Task: estimate the DFT (r2SCAN) result for NaAgCdGeSe4 (space group I-4, No. 82) (ε_[100] = +0.5%, uniaxial) (remark: without LO-TO splitting).
Answer: highest phonon wavenumber at q = 0 (without LO–TO splitting) 274 cm^-1

Task: estimate the DFT-PBEsol result for niobium monoxide (NbO) (space group P4/nmm, No. 129) (remark: without LO-TO splitting).
Answer: highest phonon wavenumber at q = 0 (without LO–TO splitting) 506 cm^-1

Task: estimate the DFT (r2SCAN) result for ZnMnSn (space group P4/nmm) (on the lattice of MgMnSn) (remark: without LO-TO splitting).
Answer: highest phonon wavenumber at q = 0 (without LO–TO splitting) 162 cm^-1

Task: estimate the DFT (r2SCAN) result for SbGaSO6 (space group P312, No. 149) (remark: without LO-TO splitting).
Answer: highest phonon wavenumber at q = 0 (without LO–TO splitting) 731 cm^-1

Q: What does DFT-PBEsol give for Cd2Ge (space group Fm-3m, No. 225) (remark: without LO-TO splitting)?
A: The highest phonon wavenumber at q = 0 (without LO–TO splitting) is 128 cm^-1.

Task: estimate the hybrid DFT (HSE06) result for Rb3CrO3F3 (space group R3, No. 146) (constrained to the Rb3MoO3F3 lattice) (remark: without LO-TO splitting).
Answer: highest phonon wavenumber at q = 0 (without LO–TO splitting) 954 cm^-1

Task: estimate the DFT-PBEsol result for CdZn5S4Se2 (space group P3m1) (at 2 GPa) (remark: without LO-TO splitting).
Answer: highest phonon wavenumber at q = 0 (without LO–TO splitting) 350 cm^-1

Q: What does SevenNet-0 (machine-learned potential) give for CoNi2 (space group I4/mmm) (-0.5% biaxial strain in the (001) plane) (remark: without LO-TO splitting)?
A: The highest phonon wavenumber at q = 0 (without LO–TO splitting) is 271 cm^-1.

Q: What does DFT (r2SCAN) give for TlScF6 (space group R-3, No. 148) (under 15 GPa pressure) (remark: without LO-TO splitting)?
A: The highest phonon wavenumber at q = 0 (without LO–TO splitting) is 616 cm^-1.

Task: estimate the hybrid DFT (HSE06) result for SrIr2B2N (space group I4/mmm, No. 139) (under 5 GPa pressure) (remark: without LO-TO splitting).
Answer: highest phonon wavenumber at q = 0 (without LO–TO splitting) 1204 cm^-1

Task: estimate the PET-OMAD-S (machine-learned potential) result for BaCa3Zn4Ge4 (space group C2/m, No. 12) (remark: without LO-TO splitting).
Answer: highest phonon wavenumber at q = 0 (without LO–TO splitting) 235 cm^-1

Q: What does hybrid DFT (HSE06) give for zinc blende nickel mononitride (remark: without LO-TO splitting)?
A: The highest phonon wavenumber at q = 0 (without LO–TO splitting) is 560 cm^-1.